Calculated properties

At the HSE level, O vacancy with 2 added H atoms near the monoclinic HfO2(001)/amorphous SiO2 interface (depth in a-SiO2 = 6.2 Å, relative to interface 1) (remark: one site in one model; the passivant doesn't stay bonded at the defect; includes a wider rearrangement of the stack; an unsure charge correction; this method missed its lab check) shows a CTL (+4/0) relative to the m-HfO2 VBM of 3.10 eV.